IrAl [Pm-3m], randomly placed interstitial N atoms, defect-to-lattice-site ratio 6.1:100, DFT site search used to set the initial position by r²SCAN on PBEsol geometries (remark: the interstitials may not be on their most stable site; many interstitials left their starting site; a cell changed shape, which a film might not allow; not fully relaxed) => estimated relative weight of Ir states in the Fermi-level PDOS 95 %, estimated relative weight of Al states in the Fermi-level PDOS 2 %, estimated relative weight of N states in the Fermi-level PDOS 3 %
amorphous Ta30Ti45N25, melt-quenched by r²SCAN on PBEsol geometries (remark: one sample is partly crystalline; a learned potential made the glass) => approximate tantalum share of the summed partial densities of states at the Fermi energy 38 %, approximate titanium share of the summed partial densities of states at the Fermi energy 60 %, approximate nitrogen share of the summed partial densities of states at the Fermi energy 2 %
NiSi2 (nickel disilicide) [Fm-3m], randomly placed P atoms on Si sites, 5.8 defects per 100 lattice sites, i.e. 9% of the Si sublattice by r²SCAN on PBEsol geometries => estimated relative weight of Ni states in the Fermi-level PDOS 65 %, estimated relative weight of Si states in the Fermi-level PDOS 30 %, estimated relative weight of P states in the Fermi-level PDOS 5 %
RhAl (rhodium aluminide) [Pm-3m], randomly placed Al vacancies, 11.8 defects per 100 lattice sites, i.e. 24% of the Al sublattice by r²SCAN on PBEsol geometries => estimated relative weight of Rh states in the Fermi-level PDOS 97 %, estimated relative weight of Al states in the Fermi-level PDOS 3 %
CuAl [C2/m], antisite disorder, long-range order parameter 0.50, where 1 is ordered and 0 random by r²SCAN on PBEsol geometries (remark: not fully relaxed) => estimated relative weight of Al states in the Fermi-level PDOS 27 %, estimated relative weight of Cu states in the Fermi-level PDOS 73 %
W2N (ditungsten nitride) [I41/amd], randomly placed Si atoms on W sites, 6.2 defects per 100 lattice sites, i.e. 9% of the W sublattice by r²SCAN on PBEsol geometries (remark: many defects may have changed form on relaxing) => estimated relative weight of W states in the Fermi-level PDOS 92 %, estimated relative weight of N states in the Fermi-level PDOS 7 %, estimated relative weight of Si states in the Fermi-level PDOS 1 %
MoSi2 (molybdenum disilicide) [I4/mmm], randomly placed P atoms on Si sites, 3.2 defects per 100 lattice sites, i.e. 5% of the Si sublattice by r²SCAN on PBEsol geometries => estimated relative weight of Mo states in the Fermi-level PDOS 78 %, estimated relative weight of Si states in the Fermi-level PDOS 20 %, estimated relative weight of P states in the Fermi-level PDOS 2 %
ZrN (zirconium nitride) [Fm-3m], randomly placed H atoms on N sites, 2.9 defects per 100 lattice sites, i.e. 6% of the N sublattice by r²SCAN on PBEsol geometries => estimated relative weight of Zr states in the Fermi-level PDOS 83 %, estimated relative weight of N states in the Fermi-level PDOS 17 %, estimated relative weight of H states in the Fermi-level PDOS 0.0 %
CaSi2 (calcium disilicide) [R-3m], randomly placed Ca vacancies, 6.1 defects per 100 lattice sites, i.e. 18% of the Ca sublattice by r²SCAN on PBEsol geometries => estimated relative weight of Ca states in the Fermi-level PDOS 32 %, estimated relative weight of Si states in the Fermi-level PDOS 68 %
AuAl [P21/m], randomly placed Au vacancies, 6.0 per 100 lattice sites, or 12% of the Au sites by r²SCAN on PBEsol geometries (remark: the perfect host distorts too; a cell changed shape, which a film might not allow) => estimated relative weight of Al states in the Fermi-level PDOS 28 %, estimated relative weight of Au states in the Fermi-level PDOS 72 %
HfAl [Cmcm], antisite disorder, long-range order parameter S = 0.00, with 1 fully ordered and 0 fully disordered by r²SCAN on PBEsol geometries (remark: the lattice partly rebuilt itself on relaxing; a cell changed shape, which a film might not allow) => estimated relative weight of Hf states in the Fermi-level PDOS 92 %, estimated relative weight of Al states in the Fermi-level PDOS 8 %
ZrAl [Cmcm], antisite disorder, long-range order parameter S = 0.75, with 1 fully ordered and 0 fully disordered by r²SCAN on PBEsol geometries (remark: a cell changed shape, which a film might not allow) => estimated relative weight of Zr states in the Fermi-level PDOS 93 %, estimated relative weight of Al states in the Fermi-level PDOS 7 %
amorphous Mo80N20 (a-Mo80N20), quenched from the melt by r²SCAN on PBEsol geometries (remark: a learned potential made the glass) => approximate molybdenum share of the summed partial densities of states at the Fermi energy 97 %, approximate nitrogen share of the summed partial densities of states at the Fermi energy 3 %
WSi2 [I4/mmm], randomly placed P atoms on Si sites, 5.8 per 100 lattice sites, or 9% of the Si sites by r²SCAN on PBEsol geometries => estimated relative weight of W states in the Fermi-level PDOS 70 %, estimated relative weight of Si states in the Fermi-level PDOS 25 %, estimated relative weight of P states in the Fermi-level PDOS 5 %
Ni2Si (dinickel silicide) [Pnma], randomly placed Si atoms on Ni sites, 12.0 defects per 100 lattice sites, i.e. 18% of the Ni sublattice by r²SCAN on PBEsol geometries (remark: many defects may have changed form on relaxing; a cell changed shape, which a film might not allow) => estimated relative weight of Si states in the Fermi-level PDOS 14 %, estimated relative weight of Ni states in the Fermi-level PDOS 86 %
Al2Ti [Cmmm], randomly placed Ti vacancies, 6.2 defects per 100 lattice sites, i.e. 19% of the Ti sublattice by r²SCAN on PBEsol geometries => estimated relative weight of Ti states in the Fermi-level PDOS 86 %, estimated relative weight of Al states in the Fermi-level PDOS 14 %
amorphous Rh65C35 (a-Rh65C35), quenched from the melt by r²SCAN on PBEsol geometries (remark: some light atoms bonded to each other; a learned potential made the glass) => approximate rhodium share of the summed partial densities of states at the Fermi energy 96 %, approximate carbon share of the summed partial densities of states at the Fermi energy 4 %
TiSi2 [Cmcm], randomly placed Ti vacancies, 6.1 per 100 lattice sites, or 18% of the Ti sites by r²SCAN on PBEsol geometries => estimated relative weight of Ti states in the Fermi-level PDOS 74 %, estimated relative weight of Si states in the Fermi-level PDOS 26 %
amorphous W36Si24N40 (a-W36Si24N40), quenched from the melt by r²SCAN on PBEsol geometries (remark: a learned potential made the glass) => approximate tungsten share of the summed partial densities of states at the Fermi energy 84 %, approximate silicon share of the summed partial densities of states at the Fermi energy 5 %, approximate nitrogen share of the summed partial densities of states at the Fermi energy 11 %
Cu (copper) [Fm-3m], randomly placed interstitial O atoms, 12.0 defects per 100 lattice sites by r²SCAN on PBEsol geometries => estimated relative weight of Cu states in the Fermi-level PDOS 91 %, estimated relative weight of O states in the Fermi-level PDOS 9 %
amorphous TaC (a-TaC), quenched from the melt by r²SCAN on PBEsol geometries (remark: some light atoms bonded to each other; a learned potential made the glass) => approximate tantalum share of the summed partial densities of states at the Fermi energy 86 %, approximate carbon share of the summed partial densities of states at the Fermi energy 14 %
Ta (tantalum) [Im-3m], randomly placed Al atoms on Ta sites, 6.0 defects per 100 lattice sites by r²SCAN on PBEsol geometries => estimated relative weight of Ta states in the Fermi-level PDOS 100 %, estimated relative weight of Al states in the Fermi-level PDOS 0.0 %
Mo3Al [Pm-3n], randomly placed Mo atoms on Al sites, 6.2 defects per 100 lattice sites, i.e. 25% of the Al sublattice by r²SCAN on PBEsol geometries => estimated relative weight of Al states in the Fermi-level PDOS 0.0 %, estimated relative weight of Mo states in the Fermi-level PDOS 100 %
Al3Zr (zirconium trialuminide) [Pm-3m], randomly placed Zr vacancies, 5.8 defects per 100 lattice sites, i.e. 23% of the Zr sublattice by r²SCAN on PBEsol geometries => estimated relative weight of Zr states in the Fermi-level PDOS 64 %, estimated relative weight of Al states in the Fermi-level PDOS 36 %